MnMgTeSe (Pmm2) by PET-OMat-S+D3(BJ) (machine-learned potential) → formation energy referenced to the P-4m2 phases of MgMnTe<sub>2</sub> and MgMnSe<sub>2</sub> 10.07 meV per atom